Simulation summary

crystal & symmetry & case & theory & MLIP energy barrier for lithium migration via the vacancy mechanism [eV] & 3D percolation barrier for lithium vacancy hopping, computed with a machine-learning force field (MLFF) [eV] \\
\hline
monoclinic BF$_{5}$Li$_{2}$ & C2/m, no. 12 & ion: Li, by: vacancy & the learned potential PET-MAD (on structures that the potential relaxed and DFT didn't) & 0.38 & 0.85 \\